Compound  Space group  Case  Theory  Remark  Shear strain (engineering) at peak stress [%]
InP  F-43m  in shear on (001) along [110], other stresses relaxed  RPBE  not checked against measurements  29.9